Computed values

We ran r2SCAN on CaMg3O4 (P63/mmc, #194) and found that its bulk modulus is 149 GPa.
We ran r2SCAN on the (01-11) surface of Ca7BeMn8Te8O48 (P3) and found that its surface energy is 1.04 J/m².
When RhBi (Cmcm, #63) is calculated with PBEsol, the net spin moment is 0.00 Bohr magnetons per atom.
When the neutral v_Te defect in Nd3SiTe2 (Immm, #71) is calculated with r2SCAN+rVV10 (remark: 4f moments left out), the change in total supercell magnetisation on introducing a vacancy is 0.00 μB.